Simulation summary

Ba3Al2ThO8 (P-3m1, No. 164) was studied in r²SCAN, where its density-of-states mass of conduction electrons equals 0.50 m₀, its N_C (300 K) equals 8.8e+18 per cm³, its energy of the next conduction band above the lowest one equals 0.17 eV, its hole effective mass m_h* equals 5.5 m₀, its m*_DOS,h equals 8.0 m₀ and its effective density of states for holes at room temperature equals 5.7e+20 per cm³.

Within r²SCAN, TbPtSi (Pnma, No. 62) is found to have an elastic stiffness constant C44 of 90.6 GPa, an elastic stiffness constant C55 of 73.8 GPa and an elastic stiffness constant C66 of 55.6 GPa.

NaPu(CO3)2 (Pmc21) was studied in r2SCAN+U, where its d_NN(C–O) equals 1.28 Å, its d_NN(Na–O) equals 2.30 Å and its d_NN(Pu–O) equals 2.45 Å.

Within r2SCAN+rVV10, BaAg2SnTeS3 (P1, No. 1) is found to have a m_h* (13° from c*) of 0.30 m₀, an effective mass of holes in a direction inclined at 18° to [1−11] of 0.50 m₀ and an effective mass of holes in a direction inclined at 22° to [10−1] of 0.92 m₀.